An O atom (neighbours Ga at 1.82 Å (which has 4 O), Zn at 1.99 Å (3 O), In at 2.11 Å (5 O); 3.1 Å from the defect) at an O vacancy with one H 2.5 Å away (charge 0; as H on metal; the missing O was bonded to 1 Ga and 2 Zn; the metals nearest to the vacant site are Ga at 1.7 Å, Zn at 1.8 Å, Zn at 2.2 Å, Ga at 3.5 Å and Zn at 3.6 Å) in low-density amorphous structure of InGaZnO4 at 5.24 grams per cubic centimetre was studied in LAK on r2SCAN geometries (remark: a learned potential made the glass; this form is never the stable one in HSE06), where its s-channel spin population in the atom's projector augmented-wave sphere equals 0.005 electrons and its p-projected spin density integrated over the atomic PAW sphere equals 0.048 electrons.